Calculated properties

[DFT-r2SCAN] Ti2CuGa3 in Cm (remark: metallic, and in good metals electrons carry most of the heat): Pugh's ductility index (B/G) = 1.67, longitudinal sound velocity v_L = 5.80 km/s, transverse elastic wave velocity v_t = 3.35 km/s, average acoustic velocity = 3.72 km/s, T_Debye = 450 K, minimal lattice thermal conductivity (k_min) = 1.2 W m⁻¹ K⁻¹
[r2SCAN+rVV10] Ca2Zr2BiSb in P4mm: reflectance (λ = 450 nm) = 40 %, reflectance (λ = 550 nm) = 37 %, reflectance (λ = 633 nm) = 37 %, reflectance (λ = 650 nm) = 40 %
[DFT-r2SCAN] CuMg31O32 in Pm-3m: Pugh's ductility index (B/G) = 1.49, longitudinal sound velocity v_L = 9.14 km/s, transverse elastic wave velocity v_t = 5.44 km/s, average acoustic velocity = 6.03 km/s, T_Debye = 853 K, minimal lattice thermal conductivity (k_min) = 2.5 W m⁻¹ K⁻¹
[r2SCAN+rVV10] Li2PbPaBr8 in P-1: Br 4p orbital occupancy per atom = 5.4, normalized first moment of the occupied Br 4p projected density of states about the VBM = -3.27 eV